Simulation summary

Calculations on ordered Ba0.5Sr0.25Ca0.25 (space group R3m, No. 160) with r2SCAN+SOC yield a density of states within about 0.2 eV of the Fermi level of 1.321 states/eV per atom and a mean Fermi velocity of 2.367 10⁵ m/s.
Calculations on Al3AsSb2 (space group P63mc) with HSEsol yield a calculated smallest direct gap of 0.944 eV and a hole mass (harmonic mean over directions) of 0.244 m_e.